## SiHCl3 on Si-precovered (7.9 nm⁻²), Si-terminated TaSi2(10-12), slab cell with a surface area of 1.53 nm²
rev-vdW-DF2 results
Cl-Si bond length within the adsorbate: 2.05 Å
Si-H bond length within the adsorbate: 1.48 Å